## MnP-type NiSi (Pnma), (001) surface, 11.2 Å film
revPBE results
N(E) within ~0.2 eV of E_F: 0.411 states/eV per atom

## rutile VO2 (P42/mnm), (100) surface, 11.5 Å film
vdW-DF-cx results
N(E) within ~0.2 eV of E_F: 0.461 states/eV per atom
spin polarization around the Fermi energy: 92.60 %
largest local spin magnetic moment μ_spin: 1.274 Bohr magnetons

## tantalum niobium carbide (TaNb2C3) (I4/mmm, no. 139), (001) surface plane, 6.7 Å thick film
LDA results
N(E) within ~0.2 eV of E_F: 0.398 states/eV per atom

## TiVGe2Si2(110) (F222, no. 22), 6.3 Å thick film
r2SCAN results
N(E) within ~0.2 eV of E_F: 0.552 states/eV per atom

## B1 cadmium monoxide(001), 11.8 Å thick film
RPBE results
N(E) within ~0.2 eV of E_F: 0.056 states/eV per atom

## Pt2Mo-type VNi2(001), 3.8 Å thick film
PBE results
N(E) within ~0.2 eV of E_F: 1.970 states/eV per atom

## L12 NbRu3(111) (Pm-3m, no. 221), 9.0 Å thick film
PBE results
N(E) within ~0.2 eV of E_F: 1.062 states/eV per atom

## TiSn2S4Se2 (C2/m, no. 12)
LDA results
N(E) within ~0.2 eV of E_F: 0.224 states/eV per atom

## Heusler MnRh2Ge (Fm-3m), (110) surface, 8.5 Å film
PBEsol results
N(E) within ~0.2 eV of E_F: 0.592 states/eV per atom
spin polarization around the Fermi energy: 26.96 %
largest local spin magnetic moment μ_spin: 3.884 Bohr magnetons

## Rh2Cu3Al5 (Cm), (010) surface, 8.2 Å film
PBE results
N(E) within ~0.2 eV of E_F: 0.396 states/eV per atom

## Ag-In compound Ag2In5 (C2/m, no. 12), (001) surface plane, 21.3 Å thick film
PBEsol results
N(E) within ~0.2 eV of E_F: 0.428 states/eV per atom

## MoPt2-type VPt2(010) (Immm, no. 71), 3.8 Å thick film
PBEsol results
N(E) within ~0.2 eV of E_F: 1.954 states/eV per atom